Simulation summary

[r2SCAN] Ho5PS4 (I4/m): K0 = 104 GPa
[r2SCAN+rVV10] Sc3MgIn4 (I4/mmm): K0 = 70 GPa